DFT results

We ran r2SCAN on Cl substituting for Co at the coincidence interface of Si-terminated CoSi2(111) with Ti(0001) (Co site, d = 1.6 Å from interface, 0.86 nm²/solute atom, surface cells 7:12, twist θ = 10.9°, ε(Ti) = -2.2% and -2.2%) (remark: not checked against measurements; an idealized interface, with no sites tried inside the Ti; the partner has distorted; a lower, rearranged form isn't counted; the host has moments that may be an artifact; the interface was relaxed in a higher electronic state) and found that its segregation energy from a substitutional site in bulk CoSi2 (negative if bound) is -0.49 eV.
When HCOOH adsorbed on Mo(321) is calculated with detailed balance with unit sticking on rev-vdW-DF2 (remark: this method missed its lab check on binding energies), the log10 of the desorption rate constant in s⁻¹ (200 °C) is -1.1, the log10 of the desorption rate constant in s⁻¹ (300 °C) is 2.1 and the log10 of the desorption rate constant in s⁻¹ (400 °C) is 4.2.